Computed values

## monoclinic Ir in No. 12, neutral vacancy (site 2 of 2), relative to the pure elements, supercell of 27 atoms
r2SCAN+SOC results
remark: doubtful: it includes the strain energy of another functional's geometry
E_form: 1.42 eV

## Ca2FeSbO6 in P21/c, neutral Fe vacancy, 40-atom cell
r2SCAN+rVV10 results
remark: not the ground state
total spin magnetic moment of the cell: 12 μB
highest spin moment of any atom: 4.045 μB

## monoclinic K2Se5 in No. 12, (110) face, 12.3 Å thin film
HSE12s results
remark: doubtful: it includes the strain energy of another functional's geometry
surface formation energy: 0.10 J/m2

## Au6GeBi2 in P-3m1, (0001) surface, 12.3 Å film
PBEsol results
remark: doubtful
DOS within ~0.2 eV of EF: 0.342 states/eV per atom

## orthorhombic W3Mo2Ni in No. 38
PBEsol results
remark: without LO-TO splitting
highest-frequency Γ mode without LO–TO splitting: 261 1/cm

## orthorhombic Cd4SeS3 in No. 38
MACE-MPA-0 (machine-learned potential) results
B0: 46 GPa

## Ru4Ir4Ni in I4/mmm, (001) surface, 7.5 Å film
optB88-vdW results
remark: doubtful: it includes the strain energy of another functional's geometry
surface formation energy: 3.23 J/m2

## LuCoO3 perovskite in Pnma, (100) surface, 10.8 Å film
HSE06 results
computed energy gap: 2.77 eV